compound & space group & system & functional & remark & result \\
\hline
Li2B2S5 & Cmcm, No. 63 & antimony at the sulfur position (site 1 of 3), 1 of 30 replaced & DFT (PBEsol) & - & total spin moment ms of the cell 1 μB; maximum spin magnetic moment on a single atom 0.174 μB \\
3R β-CuCNS & R3m & Se substituting for Cu, 1 in 16 & DFT-LDA & doubtful & total spin moment ms of the cell 0.004 μB; maximum spin magnetic moment on a single atom 0.000 μB \\
Na2MnSiSe4 & P-4, No. 81 & neutral sodium vacancy defect (site 1 of 3), calculated in a cell of 32 atoms & optB86b-vdW & - & total spin moment ms of the cell 0.999 μB; maximum spin magnetic moment on a single atom 4.203 μB \\
YGaI4 & C2/m, No. 12 & neutral iodine vacancy defect (next to 2 Ga and 1 Y), calculated in a cell of 36 atoms & RS-DDH & doubtful & total spin moment ms of the cell 1 μB \\
scheelite-type BaMoO4 & I41/a & Na substituting for Ba, 1 in 4 & DFT (PBEsol) & - & total spin moment ms of the cell 1 μB; maximum spin magnetic moment on a single atom 0.082 μB \\
OsCl4 & Cmmm, No. 65 & antimony at the osmium position, 1 of 6 replaced & DFT-LDA & doubtful: the moment doesn't fit the electron count, so bands are partly filled on this k-mesh & total spin moment ms of the cell 2.723 μB; maximum spin magnetic moment on a single atom 1.171 μB \\
baddeleyite (ZrO2) & - & ruthenium at the zirconium position, 1 of 8 replaced & r2SCAN-L & - & total spin moment ms of the cell 2 μB; maximum spin magnetic moment on a single atom 1.486 μB \\
BaMnO3 & R3m, No. 160 & neutral oxygen vacancy defect (site 1 of 3), calculated in a cell of 30 atoms & r2SCAN+rVV10 & - & total spin moment ms of the cell 6 μB; maximum spin magnetic moment on a single atom 3.079 μB \\
ScCuZrSe4 & Imma, No. 74 & titanium at the scandium position, 1 of 4 replaced & OFR2 & doubtful: the moment doesn't fit the electron count, so bands are partly filled on this k-mesh & total spin moment ms of the cell 0.671 μB; maximum spin magnetic moment on a single atom 0.456 μB \\
zircon-type LuVO4 & - & cadmium at the lutetium position, 1 of 8 replaced & rev-vdW-DF2 & - & total spin moment ms of the cell 0.923 μB; maximum spin magnetic moment on a single atom 0.054 μB \\
ZnO & Pm-3n & N substituting for O, 1 in 12 & DFT (PBEsol) & - & total spin moment ms of the cell 0.992 μB; maximum spin magnetic moment on a single atom 0.280 μB \\
Nb2O5 & P-1 & Ni substituting for Nb, 1 in 8 & DFT (PBEsol) & doubtful: it relaxed to a cell whose proportions differ from the given one's by over 8% & total spin moment ms of the cell 3 μB; maximum spin magnetic moment on a single atom 1.093 μB \\
Tl3BO3 & P6_3/m, No. 176 & zinc at the boron position, 1 of 4 replaced & DFT (PBEsol) & doubtful: the moment doesn't fit the electron count, so bands are partly filled on this k-mesh & total spin moment ms of the cell 0.539 μB; maximum spin magnetic moment on a single atom 0.032 μB \\
CsMnO6At & P312, No. 149 & neutral native cesium interstitial, calculated in a cell of 27 atoms & DFT (PBEsol) & - & total spin moment ms of the cell 8 μB; maximum spin magnetic moment on a single atom 2.383 μB \\
Hf3Zr2S9Se & P3m1 & neutral S vacancy (site 8 of 9), 45-atom cell & r2SCAN+D3(BJ) & doubtful & total spin moment ms of the cell 0.129 μB; maximum spin magnetic moment on a single atom 0.015 μB \\
Zn3In2Ge3N8 & Pm, No. 6 & neutral nitrogen vacancy defect (site 2 of 8), calculated in a cell of 32 atoms & DFT (PBEsol) & doubtful & total spin moment ms of the cell 0.116 μB; maximum spin magnetic moment on a single atom 0.007 μB \\
AgMnSnSe4 & Imma, No. 74 & copper at the silver position, 1 of 4 replaced & hybrid DFT (HSE06) & - & total spin moment ms of the cell 15 μB; maximum spin magnetic moment on a single atom 3.964 μB \\
CuIn2Se3Cl & P1, No. 1 & neutral chlorine vacancy defect, calculated in a cell of 35 atoms & r2SCAN+rVV10 & - & total spin moment ms of the cell 0.945 μB; maximum spin magnetic moment on a single atom 0.178 μB \\
SrSnO3 & Imma & W substituting for Sn, 1 in 6 & BEEF-vdW & doubtful: the moment doesn't fit the electron count, so bands are partly filled on this k-mesh & total spin moment ms of the cell 1.781 μB; maximum spin magnetic moment on a single atom 1.279 μB \\
Cu2HgGeS3Se & Cm, No. 8 & gallium at the mercury position, 1 of 4 replaced & DFT (PBEsol) & doubtful & total spin moment ms of the cell 0.136 μB; maximum spin magnetic moment on a single atom 0.017 μB \\
GaAlS3 & P1 & neutral Al vacancy (4-fold site), 30-atom cell & DFT (PBEsol) & doubtful: it relaxed to a cell whose proportions differ from the given one's by over 8% & total spin moment ms of the cell 1 μB; maximum spin magnetic moment on a single atom 0.244 μB \\
In2Al9GeAs2Sb10 & P3m1 & middle pair & r2SCAN+D3(BJ) & doubtful: the moment doesn't fit the electron count, so bands are partly filled on this k-mesh & total spin moment ms of the cell 1.333 μB; maximum spin magnetic moment on a single atom 0.104 μB \\
zinc blende AlP & F-43m, No. 216 & tellurium at the aluminum position, dopant: Te, 6.25% & HISS & doubtful & total spin moment ms of the cell 0.250 μB; maximum spin magnetic moment on a single atom 0.058 μB \\
thoreaulite (Ta2SnO6) & - & niobium at the tin position, 1 of 4 replaced & vdW-DF-cx & - & total spin moment ms of the cell 3 μB; maximum spin magnetic moment on a single atom 1.989 μB \\
Cd5ZnSTe5 & P3m1, No. 156 & neutral cadmium vacancy defect (site 3 of 5), calculated in a cell of 36 atoms & DFT (PBEsol) & doubtful & total spin moment ms of the cell 0.409 μB; maximum spin magnetic moment on a single atom 0.062 μB \\
CoAl2S4 & I4_1/amd, No. 141 & germanium at the aluminum position, 1 of 8 replaced & DFT-LDA & not the ground state & total spin moment ms of the cell 11 μB; maximum spin magnetic moment on a single atom 2.031 μB \\
RbKSc2S4 & P-6m2, No. 187 & neutral sulfur vacancy defect (site 2 of 2), calculated in a cell of 32 atoms & DFT (PBEsol) & doubtful & total spin moment ms of the cell 0.444 μB; maximum spin magnetic moment on a single atom 0.032 μB \\
WMo4S8Se2 & Cm, No. 8 & bromine at the sulfur position (site 4 of 8), 1 of 24 replaced & r2SCAN+rVV10 & - & total spin moment ms of the cell 1 μB; maximum spin magnetic moment on a single atom 0.361 μB \\
SrZrO3 & C2/m & neutral Zr interstitial, 40-atom cell & DFT (r2SCAN) & doubtful: the moment doesn't fit the electron count, so bands are partly filled on this k-mesh & total spin moment ms of the cell 1.19 μB; maximum spin magnetic moment on a single atom 0.496 μB \\
Fr3FeF6 & Fm-3m, No. 225 & manganese at the iron position, 1 of 4 replaced & HSE12 & - & total spin moment ms of the cell 19 μB; maximum spin magnetic moment on a single atom 4.394 μB \\
MoO3-II & P21/m & Ga substituting for Mo, 1 in 8 & r2SCAN+rVV10 & - & total spin moment ms of the cell 1 μB; maximum spin magnetic moment on a single atom 0.366 μB \\
Ca6Sn2NF & I4/mmm, No. 139 & arsenic at the tin position, 1 of 6 replaced & DFT (PBEsol) & doubtful & total spin moment ms of the cell 0.097 μB; maximum spin magnetic moment on a single atom 0.002 μB \\